At the r2SCAN level, a C dangling bond (backed by three Si) with added NH2 near the interface of SiO2 on the polar faces of 4H-SiC (4H-SiC(000-1) C-face/SiO2, interface no. 2, 0.9 Å on the semiconductor side) (remark: one site in one model; a lower structure may be missing; the same calculation in HSE06 missed its lab check) shows a +1/0 CTL referenced to the 4H-SiC VBM of 0.32 eV.
At the PBEsol + Boltzmann transport with a constant mean free path level, Zr5GeSb3 (space group No. 193) (r2SCAN lattice parameters and atomic positions) (remark: the same calculation in r2SCAN missed its lab check) shows an ordinary R_H at 295 K (H ∥ a, low-field limit, negative if electron-like) of -18.8 ×10⁻¹⁰ m³/C, an ordinary Hall coefficient R_0 in the low-field limit (T = 295 K, H ∥ c, negative for electrons) of -3.64 ×10⁻¹⁰ m³/C and an ordinary R_H at 295 K (low-field limit, directional average, negative if electron-like) of -13.7 ×10⁻¹⁰ m³/C.